Simulation summary

Compound; Symmetry; Theory; Atomic volume [Å^3/atom]
Pd2AuIn2; P3m1; PBEsol; 18.8